Q: What does PBEsol give for Pd5Tl [Cmmm] (remark: without LO-TO splitting)?
A: The highest Γ-point phonon frequency is 202 cm-1.

Task: estimate the LDA result for Hg2SnGeAs4 [I-42m].
Answer: density of states within about 0.4 eV of the Fermi energy 0.190 states/eV per atom and highest phonon frequency at q = 0 for the cell used in the calculation 254.3 cm-1

Task: estimate the PBEsol result for BaLa2Ni [R3m].
Answer: E_f -0.1 eV/atom

Task: estimate the CHGNet 0.3.0 (machine-learned potential) result for ordered Ga0.5Al0.5N [R3m] (biaxial ε∥ = +3.6%, (0001) plane).
Answer: energy difference ΔE with respect to the unstrained lattice 27.93 meV/atom and average in-plane normal stress (+ tensile, − compressive) 10.98 GPa

Q: What does HSE06 give for ordered Sn0.5Ge0.25Si0.25 [P3m1] (biaxial ε∥ = +1.5%, (11-20) plane)?
A: The computed band gap is 0.0 eV.

Task: estimate the r²SCAN result for RbVBr6 [C2/m].
Answer: volume 34 Å³ per atom

Task: estimate the optPBE-vdW result for CaMg2Pd3 [P4/mmm].
Answer: E_f -0.7 eV/atom

Task: estimate the r²SCAN result for AgGaCl3Br [P1] (remark: doubtful: two programs disagree under PBEsol).
Answer: hole conductivity effective mass (directional harmonic mean) 3.062 m₀